{"formula": "tetragonal BiNNiO", "sg": "#129", "case": "under an applied pressure of 3 GPa", "xc": "PBEsol+DMFT", "largest lasting moment of a d shell in the paramagnet [μB]": 0.042, "largest instantaneous moment of a d shell [μB]": 1.059, "mass enhancement of the quasiparticles": 1.158}
{"formula": "rhombohedral Ga4NiRu2Y", "sg": "#166", "xc": "PBEsol+DMFT", "largest lasting moment of a d shell in the paramagnet [μB]": 0.096, "largest instantaneous moment of a d shell [μB]": 1.451, "mass enhancement of the quasiparticles": 1.123}